Q: What does PBEsol+DMFT give for alpha-AuTi?
A: The largest screened d-shell local moment in the paramagnetic phase is 0.088 Bohr magnetons, the highest instantaneous on-site magnetic moment of the d electrons is 1.658 Bohr magnetons and the m*/m_band is 1.153.

Task: estimate the PBEsol result for chalcopyrite MgSiP2 in I-42d (+3% [100] uniaxial strain).
Answer: strain energy per atom 4.056 meV/atom and σ_uniaxial (tensile > 0) 2.163 GPa

Task: estimate the HSE06 result for Ta3ZrTi2N6 in P4/mmm.
Answer: calculated energy gap 0.00 eV

Task: estimate the PET-OMAD-S (machine-learned potential) result for tetragonal ordered Ba0.5Sr0.5CaSi0.75Ge0.25 in I4mm.
Answer: ΔE_f -0.48 eV atom⁻¹